formula	case	theory	remark	solute segregation energy, referenced to a substitutional site in bulk CoSi2 (negative values favour segregation) [eV]
Si substituting for Co at the Σ9 (221)[1-10] symmetric tilt grain boundary in fluorite CoSi2	substituting on the most compressed Co site, one antisite atom per 1.27 nm²	r²SCAN	not checked against measurements	0.42